According to r2SCAN+rVV10, a Hf atom (bonded to 4 N, and to 2 O of the surface) of intact adsorbed Hf(NEtMe)4 on Mo(110)-(2×1) with 0.5 ML of O in threefold hollow sites (adsorption density 0.55 nm⁻²) (remark: at best metastable, as a reacted form is lower) has a shortest Hf–N bond length of 2.06 angstrom, a longest Hf–N bond of 2.32 angstrom, a d_min(Hf_ads–O_surf) of 2.22 angstrom, a maximum Hf–O bond distance to the substrate of 2.29 angstrom and a perpendicular height above the outermost heavy atom of the adsorbate-free substrate of 1.9 angstrom.
According to r2SCAN+rVV10, a Hf atom (bonded to 4 N, and to N of the surface) of intact adsorbed Hf(NMe2)4 on AlN(10-10), with one NH2 on each top Al and one H on each top N (coverage 1.08 per nm²) has a shortest Hf–N bond length of 2.04 angstrom, a longest Hf–N bond of 2.08 angstrom, a r(Hf_ads–N_surf) of 2.64 angstrom and a perpendicular height above the outermost heavy atom of the adsorbate-free substrate of 2.7 angstrom.